| compound | case | method | remark | result |
|---|---|---|---|---|
| reaction Ru(CH2CHCHCH2)(PhEt)* → Ru(CH2CHCHCH2)* + PhEt* on Ru(0001) precovered with 7.5 H per nm² | 1.59 nm² cell, PhEt: ethylbenzene | RPBE//rev-vdW-DF2 | the barrier may be far too high, as the path may not begin at the reactant's lowest pose | activation barrier relative to the adsorbed reactant 0.56 eV; Ea,app (from the gas-phase reactant) 0.32 eV; ΔETS relative to the clean surface (gas-phase reference for both) 0.64 eV |
| decomposition of surface-bound Al(CH3)2Br to surface-bound Al(CH3)2 and bromine adatom on Mo(111) | - | RPBE//rev-vdW-DF2 | - | activation barrier relative to the adsorbed reactant 0.14 eV; Ea,app (from the gas-phase reactant) -2.04 eV |